Computed values

formula & symmetry & system & functional & remark & result \\
\hline
periclase (MgO) & - & N_O defect, charge +4, Cs symmetry, local vibrational mode: the highest of 4 & r2SCAN & its lab check passed, but had no case like this & isotopic shift in harmonic frequency on replacing the defect's ¹⁴N with ¹⁵N -18.7 cm^-1 \\
zinc-blende GaAs & F-43m & Mg on Ga's site next to interstitial H, charge 0, Cs symmetry, local vibrational mode: the 4th highest of 5, mainly a stretch of As-Mg & r2SCAN & the cell may be too small & change in harmonic vibrational wavenumber when magnesium-26 replaces magnesium-24 in the defect center -10.7 cm^-1 \\
CuAu-I ordered GaInAs2 & P-4m2 & Si_In–Be_Ga complex, In and Ga in alternate (001) planes (the real alloy is mostly random), charge 0, C1 symmetry, local vibrational mode: the 6th highest of 6 & r2SCAN & - & harmonic vibrational frequency shift on substituting ³⁰Si for the defect's ²⁸Si -8.3 cm^-1 \\
4H-SiC & - & C_Si–B_Si complex, 4H polytype, charge 0, C1 symmetry, local vibrational mode: the 5th highest of 5 found about its light atoms, mainly a stretch of C-C, in a phonon gap & r2SCAN & its lab check passed, but had no case like this; further local modes may be missing & change in harmonic wavenumber when the defect's carbon-12 atom is replaced by carbon-13 -2.2 cm^-1; ¹²C→¹³C isotope shift of the harmonic frequency for one C atom 1.69 Å from the defect's C -13.1 cm^-1 \\
hexagonal BN & - & H_i–Mg_B complex, at the measured lattice, charge +1, C1 but nearly Cs symmetry, local vibrational mode: the only one, mainly a stretch of N-H & r2SCAN & - & harmonic frequency shift on replacing the defect's hydrogen with deuterium -922.1 cm^-1; H/D wavenumber ratio in the harmonic approximation on deuteration of the defect 1.368; harmonic ¹⁴N → ¹⁵N isotope shift for an N atom 1.02 Å from the defect H atom -7.4 cm^-1 \\
w-AlN & - & H_i–Zr_Al complex, charge 0, Cs symmetry, local vibrational mode: the highest of 3, mainly a stretch of Zr-H & r2SCAN & - & harmonic frequency shift on replacing the defect's hydrogen with deuterium -532.6 cm^-1; H/D wavenumber ratio in the harmonic approximation on deuteration of the defect 1.402 \\
hexagonal La2O3 & P-3m1 & C_La defect, charge +1, at a 4-fold site of O, 4-fold site of O and a 4-fold site of O, C1 symmetry, local vibrational mode: the 2nd highest of 6 & r2SCAN & its lab check passed, but had no case like this; the structure may be metastable in r2SCAN & change in harmonic wavenumber when the defect's carbon-12 atom is replaced by carbon-13 -38.8 cm^-1; Δω_harm (¹⁶O → ¹⁸O at an O site 1.31 Å from the defect C) -10.0 cm^-1 \\
tungstenite (WS2) & P6_3/mmc & V_W–N_S complex, 2H polytype, at the measured lattice, charge 0, Cs symmetry, local vibrational mode: the 2nd highest of 2 & r2SCAN & - & isotopic shift in harmonic frequency on replacing the defect's ¹⁴N with ¹⁵N -14.3 cm^-1 \\
monoclinic ZrO2 & P2_1/c & N_O–Al_Zr complex, charge +3, at a 3-fold site of O, C1 symmetry, local vibrational mode: the highest of 2, mainly a stretch of O-N & r2SCAN & its lab check passed, but had no case like this & isotopic shift in harmonic frequency on replacing the defect's ¹⁴N with ¹⁵N -23.5 cm^-1; Δω_harm (¹⁶O → ¹⁸O at an O site 1.30 Å from the defect N) -25.5 cm^-1 \\
zinc-blende SiGe & - & P_Si–B_Ge complex, an ordered alloy, charge 0, C3v symmetry, local vibrational mode: the highest of 5, 2-fold degenerate & r2SCAN & - & ¹¹B→¹⁰B isotope shift of the harmonic frequency for the defect's B atom 23.2 cm^-1 \\
zinc-blende GaP & - & N_P–Mg_Ga complex, charge -1, C3v symmetry, local vibrational mode: the highest of 3, 2-fold degenerate & r2SCAN & - & isotopic shift in harmonic frequency on replacing the defect's ¹⁴N with ¹⁵N -16.1 cm^-1 \\
zinc-blende InP & F-43m & S_P–P_In complex, charge +1, C3v symmetry, local vibrational mode: the 5th highest of 6 found about its light atoms, shared by the defect's P and S, in a phonon gap & r2SCAN & its lab check passed, but had no case like this; further local modes may be missing & vibrational isotope shift Δν in the harmonic approximation with the defect's S changed from ³²S to ³⁴S -0.7 cm^-1 \\
C-type Y2O3 & - & N_O–Al_Y complex, charge +3, C1 symmetry, local vibrational mode: the highest of 6 & r2SCAN & its lab check passed, but had no case like this & isotopic shift in harmonic frequency on replacing the defect's ¹⁴N with ¹⁵N -19.2 cm^-1 \\
diamond cubic Si & Fd-3m & S on Si's site next to interstitial C, charge +1, Cs symmetry, local vibrational mode: the highest of 2 & r2SCAN & - & vibrational isotope shift Δν in the harmonic approximation with the defect's S changed from ³²S to ³⁴S -2.4 cm^-1; change in harmonic wavenumber when the defect's carbon-12 atom is replaced by carbon-13 -26.8 cm^-1; ²⁸Si→³⁰Si isotope shift of the harmonic frequency for one Si atom 1.88 Å from the defect's C -1.9 cm^-1 \\
zinc-blende ZnSe & - & H_i–Li_Zn complex, charge 0, C3v symmetry, local vibrational mode: the highest of 3, mainly a stretch of Se-H & r2SCAN & the cell may be too small & harmonic frequency shift on replacing the defect's hydrogen with deuterium -689.4 cm^-1; H/D wavenumber ratio in the harmonic approximation on deuteration of the defect 1.405 \\
rutile SnO2 & - & Zn_Sn–N_O complex, charge +3, C1 symmetry, local vibrational mode: the 3rd highest of 3 & r2SCAN & its lab check passed, but had no case like this; may lie within the host's longitudinal optical band & isotopic shift in harmonic frequency on replacing the defect's ¹⁴N with ¹⁵N -4.3 cm^-1 \\